First-principles data

Crystal, Symmetry, Method, Result
LuTc4Ge2, Cmmm, DFT (r2SCAN), reflectivity for light of wavelength 450 nm 55 %; reflectivity for light of wavelength 550 nm 51 %; reflectivity for light of wavelength 633 nm 49 %; reflectivity for light of wavelength 650 nm 49 %
CsRb2InP2, Ibam, r2SCAN+rVV10 shifted to the HSE06 gap, long-wavelength refractive index 2.52; ion-clamped dielectric constant 6.37; n at 589 nm 2.90; birefringence Δn at long wavelengths 0.133; Δn(589 nm) 0.195; lowest photon energy with direct absorption coefficient α_dir ≥ 1 μm⁻¹ 1.48 eV
Sr2PdO3, Immm, DFT (r2SCAN), electron density-of-states effective mass 2.1 m_0; Nc at 300 K 7.4e+19 cm^-3; energy separation between the two lowest conduction bands 2.88 eV; mh* 1.8 m_0; density of states effective mass of holes 6.4 m_0; effective valence band density of states (300 K) 4.1e+20 cm^-3
Ni2Cu6Au, R-3m, DFT (r2SCAN), Drude plasma energy ħΩ_p 5.54 eV; root-mean-square Fermi velocity 5.84 ×10⁵ m/s; interconnect figure of merit ρλ 9.83 ×10⁻¹⁶ Ω m²; plasma frequency along the direction where it is lowest 4.98 eV; largest principal value of ωp 6.52 eV; electrical resistivity times electron mean free path (ρ·λ) for transport along the best axis 7.00 ×10⁻¹⁶ Ω m²